Simulation summary

formula; system; functional; remark; energy relative to 0.875 rock-salt MgO + 0.125 rock-salt BaO [meV per formula unit]
MgO in the rock-salt structure with Ba occupying 2 of the 16 Mg sites in the cell; single SQS, relaxed to zero stress; DFT-PBEsol; "not checked against measurements; the rock-salt cell is partly reconstructed"; 377.0